Simulation summary

r2SCAN+rVV10 predicts that BaMnSbF (P4/nmm) has a rigidity modulus of 28 GPa and an E of 70 GPa.